Simulation summary

At the CHGNet 0.3.0 (machine-learned potential) level, ZrMoIr2Si2 (Pmc21) (at 2 GPa) shows a mean atomic volume of 15.1 Å3/atom.